First-principles data

When LiAgB₂S₄ [I4̄] is calculated with DFT-LDA, the energy of mixing from LiBS2 and AgBS2 in the I-42d structure is -2.914 meV/atom.